Calculated properties

r2SCAN-D4//ωB97X-D3(BJ) gives the gas-phase reaction e + PbI4 → PbI3⁺ + I + 2e with rearrangement of the fragment ion (remark: not checked against measurements) an E_th (thermochemical, 0 K) of 9.41 eV.
B2GP-PLYP-D3(BJ)//ωB97X-D3(BJ) gives the gas-phase dissociative electron attachment e⁻ + Ir(MeCp)(CO)2 → Ir(CO)2⁻ + MeCp (remark: not checked against measurements) an E_th (thermochemical, 0 K) of 2.02 eV.
B2GP-PLYP-D3(BJ)//ωB97X-D3(BJ) predicts that electron attachment to an isolated SiH(SH) molecule with dissociation into neutral SiH and the SH⁻ anion (remark: not checked against measurements) has an E_th (thermochemical, 0 K) of 1.57 eV.
PBE0-D3(BJ)//ωB97X-D3(BJ) predicts that O⁻ formation from gaseous TeO2Br2 by electron-induced ion-pair dissociation, leaving TeOBr2⁺ (remark: not checked against measurements) has an E_th (thermochemical, 0 K) of 10.45 eV.
r2SCAN-D4//ωB97X-D3(BJ) gives the formation of the SiH3⁺/Si(SiH3)3⁻ ion pair in electron collisions with free Si5H12 molecules (remark: not checked against measurements) an E_th (thermochemical, 0 K) of 8.87 eV.
PBE0-D3(BJ)//ωB97X-D3(BJ) gives the gas-phase electron-impact dissociative ionization e + RuH(CO) → Ru(CO)⁺ + H + 2e (remark: not checked against measurements) an E_th (thermochemical, 0 K) of 10.30 eV.
B2GP-PLYP-D3(BJ)//ωB97X-D3(BJ) gives F atom elimination from SiH2F upon gas-phase electron capture to leave the SiH2⁻ anion (remark: not checked against measurements) an E_th (thermochemical, 0 K) of 4.41 eV.
CCSD(T)//ωB97X-D3(BJ) gives dissociative ionization of gaseous CH2FBr into CH2Br + F⁺ + 2 e⁻ by electron impact an E_th (thermochemical, 0 K) of 21.97 eV.
CCSD(T)//ωB97X-D3(BJ) gives the gas-phase dissociative ionization e⁻ + AlMe(NH2)2 → Al(NH2)2 + CH3⁺ + 2 e⁻ (remark: not checked against measurements) an E_th (thermochemical, 0 K) of 13.44 eV.
B2GP-PLYP-D3(BJ)//ωB97X-D3(BJ) predicts that the gas-phase dissociative electron attachment e⁻ + BCl2(NEtMe) → BCl(NEtMe)⁻ + Cl (remark: not checked against measurements) has an E_th (thermochemical, 0 K) of 4.64 eV.
ωB97M-V//ωB97X-D3(BJ) predicts that the gas-phase electron-impact dissociative ionization e + InF2(NH2) → InF(NH2)⁺ + F + 2e (remark: not checked against measurements) has an E_th (thermochemical, 0 K) of 12.37 eV.
PBE0-D3(BJ)//ωB97X-D3(BJ) predicts that the gas-phase ion-pair formation e⁻ + InH2(NHtBu) → InH2⁻ + NHtBu⁺ (rearranged) + e⁻ (remark: not checked against measurements) has an E_th (thermochemical, 0 K) of 6.51 eV.
PBE0-D3(BJ)//ωB97X-D3(BJ) predicts that the gas-phase dissociative ionization e⁻ + MeSH → CH3 + SH⁺ + 2 e⁻ (parent molecule: methanethiol) (remark: not checked against measurements) has an E_th (thermochemical, 0 K) of 13.47 eV.
CCSD(T)//ωB97X-D3(BJ) gives dissociative ionization of gaseous CClI3 into CClI2 + I⁺ + 2 e⁻ by electron impact an E_th (thermochemical, 0 K) of 11.83 eV.
PBE0-D3(BJ)//ωB97X-D3(BJ) gives dissociative ionization of gaseous ZrCl3(NC4H8) into ZrCl2(NC4H8) + Cl⁺ + 2 e⁻ by electron impact (ligand: pyrrolidino) (remark: not checked against measurements) an E_th (thermochemical, 0 K) of 17.95 eV.
ωB97M-V//ωB97X-D3(BJ) gives the gas-phase dissociative ionization e⁻ + GeMe2(OMe)2 → GeMe2(OMe) + OCH3⁺ (rearranged) + 2 e⁻ (remark: not checked against measurements) an E_th (thermochemical, 0 K) of 11.17 eV.
PBE0-D3(BJ)//ωB97X-D3(BJ) gives the gas-phase EI fragmentation pathway Mg(O2CH)2 + e⁻ → [Mg(O2CH)]⁺ + O2CH + 2e⁻ (remark: not checked against measurements) an E_th (thermochemical, 0 K) of 12.44 eV.
r2SCAN-D4//ωB97X-D3(BJ) gives the gas-phase electron-impact dissociative ionization e + TiCl(NH2)3 → Ti(NH2)3⁺ + Cl + 2e (remark: not checked against measurements) an E_th (thermochemical, 0 K) of 10.91 eV.
PBE0-D3(BJ)//ωB97X-D3(BJ) predicts that the gas-phase electron-impact dissociative ionization e + AlHCl2 → AlHCl⁺ + Cl + 2e (remark: not checked against measurements) has an E_th (thermochemical, 0 K) of 12.46 eV.
r2SCAN-D4//ωB97X-D3(BJ) predicts that dissociative electron attachment to gas-phase SbO2F yielding F⁻ and SbO2 (remark: not checked against measurements) has an E_th (thermochemical, 0 K) of 0.38 eV.
ωB97M-V//ωB97X-D3(BJ) predicts that dissociative electron attachment to gas-phase YCl3(NH3) yielding Cl⁻ and YCl2(NH3) (remark: not checked against measurements) has an E_th (thermochemical, 0 K) of 2.15 eV.
B2GP-PLYP-D3(BJ)//ωB97X-D3(BJ) gives the gas-phase dissociative ionization e⁻ + BCl3(PMe3) → BCl3 + PMe3⁺ + 2 e⁻ (remark: not checked against measurements) an E_th (thermochemical, 0 K) of 9.02 eV.
ωB97M-V//ωB97X-D3(BJ) gives the gas-phase EI fragmentation pathway RuF2(NH2) + e⁻ → [RuF2]⁺ + NH2 + 2e⁻ (remark: not checked against measurements; a ground state's spin is unsure) an E_th (thermochemical, 0 K) of 12.43 eV.
B2GP-PLYP-D3(BJ)//ωB97X-D3(BJ) gives the gas-phase dissociative electron attachment e⁻ + Ti(C5Me5)(OMe)2 → Ti(C5Me5)(OMe)⁻ + OCH3 (remark: not checked against measurements; a ground state's spin is unsure; spin-contaminated; an electronic state is unsure) an E_th (thermochemical, 0 K) of 4.66 eV.